compound	space group	system	theory	remark	E$_{surf}$ [J m⁻²]	experimental value
trigonal Te	P3121	(0001) surface, 8.0 Å film	PET-OMat-S (machine-learned potential)	-	0.43	-
orthorhombic GaAl$_{2}$AsSb$_{2}$	Imm2	(010) facet, 19.1 Å thick film	PET-MAD-S 1.6 (machine-learned potential)	-	0.67	-
hexagonal WC	P6$_{3}$/mmc	(10$\bar{1}$0) facet, 12.6 Å thick film	DFT (PBE)	-	2.48	WC (P-6m2): mean surface energy = 2.8 J/m²
α-MoSi$_{2}$	-	(001) facet, 15.6 Å thick film	r2SCAN meta-GGA	doubtful: it includes the strain energy of another functional's geometry	2.45	-
AgHF2	R-3m	(11-20) surface, 7.4 Å film	PET-MAD-S 1.6 (machine-learned potential)	-	0.25	-
Sc4AlN5	C2/m	(100) surface, 9.0 Å film	r2SCAN meta-GGA	-	3.72	-
Co2AlSi2	P-3m1	(0001) surface, 18.5 Å film	DFT (PBEsol)	doubtful: it includes the strain energy of another functional's geometry	1.85	-
PbCd4S5	C2/m	(010) surface, 3.9 Å film	r2SCAN meta-GGA	-	0.40	-
hexagonal Nb$_{3}$Te$_{4}$	P6$_{3}$/m	(0001) facet, 3.6 Å thick film	MACE-MPA-0 (machine-learned potential)	-	0.46	-
hexagonal MoRu$_{3}$	P6$_{3}$/mmc	(0001) facet, 8.6 Å thick film	MACE-MPA-0 (machine-learned potential)	-	2.45	-
orthorhombic MoB$_{4}$	Immm	(110) facet, 7.6 Å thick film	rev-vdW-DF2	doubtful: it includes the strain energy of another functional's geometry	2.32	-
MgZnO2	Pmc21	(010) surface, 22.4 Å film	MACE-MPA-0 (machine-learned potential)	-	1.22	-